DFT results

[HSEsol] AgCuGa2W4 (Pm), -1.5% biaxial strain in the (001) plane: DOS within ~0.2 eV of EF = 0.351 states/eV per atom, energy relative to the unstrained structure = 8.144 meV atom⁻¹, average in-plane stress (σxx + σyy)/2 (tensile > 0) = -5.861 GPa
[LAK] LuNi2 Laves phase: DOS within ~0.2 eV of EF = 0.613 states/eV per atom